| Crystal | Method | Energy per unit interface area [J/m2] |
|---|---|---|
| interface between NiGe and Ge(110) | r2SCAN | 1.05 |
| interface between PdSi and InAs(100) | r2SCAN | 0.637 |
| interface between ScSi and Si(111) | r2SCAN | 1.04 |
| interface between ErSi and AlSb(001) | r2SCAN | 0.418 |
| Ti5Si3 on InGaAs2(001) | r2SCAN | 0.492 |
| Tl on Si(111) | r2SCAN | 0.767 |
| interface between RhGe and InAs(110) | r2SCAN | 0.661 |
| interface between Ru and SiGe(100) | r2SCAN | -0.163 |